Crystal & Space group & Method & Lowest Γ-point phonon frequency excluding acoustic modes (imaginary reported as negative) [1/cm] & κl,avg (300 K) [W/(m·K)] & Lattice thermal conductivity perpendicular to the c axis at room temperature [W/(m·K)] & Direction-averaged lattice contribution to the thermal conductivity at room temperature with every element isotopically pure [W/(m·K)] \\
\hline
ordered ZnSe₀.₂Te₀.₈ & No. 119 & r2SCAN & 44.54 & 11.53 & 12.79 & 11.93 \\